| Compound | Space group | Case | Method | Remark | Highest-frequency Γ mode without LO–TO splitting [cm⁻¹] |
|---|---|---|---|---|---|
| Sn₂Mn₂Ca | No. 139 | - | PET-OMat-S (machine-learned potential) | without LO-TO splitting | 202 |
| ZrPtS3Te | P3m1 | +0.5% biaxial strain in the (0001) plane | rVV10 | without LO-TO splitting | 299 |
| Zn₃Cd₄S₆Se | No. 160 | under 1 GPa pressure | Stillinger-Weber (force field) | without LO-TO splitting | 453 |
| NaAlSbH | P63mc | - | DFT-PBEsol | without LO-TO splitting | 1608 |